Formula  Symmetry  Functional  Surface energy [J/m^2]
Zn₃PdSc₄(2 1 1) slab  #229  r2SCAN  1.54